Computed values

Crystal; Symmetry; Functional; Result
TiCoPtIn; F-43m; r2SCAN; "wavelength of the dip in R(λ) 510 nm; reflectance at the dip 48 %"
hexagonal ScAg₂Al; P6₃/mmc, hexagonal; r2SCAN; "rigidity modulus 46.5 GPa; E-modulus 121 GPa; Poisson's ratio 0.30; ρ 6.43 g/cm³; bulk modulus under hydrostatic loading 99.6 GPa; Ranganathan–Ostoja-Starzewski anisotropy index 0.16"
Pb2FeO2BrCl; Cm; r²SCAN+U+rVV10; "minimum Fe–O interatomic distance 1.95 Å; minimum Pb–O interatomic distance 2.32 Å; minimum Fe–Cl interatomic distance 2.63 Å; minimum Fe–Br interatomic distance 2.80 Å"
tetragonal La₄In; I4/m, tetragonal; r2SCAN; "La 5d orbital occupancy per atom 2.3; occupied La 5d band center relative to the Fermi level -1.04 eV; La 4f orbital occupancy per atom 0.1; occupied La 4f band center relative to the Fermi level -0.70 eV; In 5s orbital occupancy per atom 1.2; occupied In 5s band center relative to the Fermi level -5.29 eV"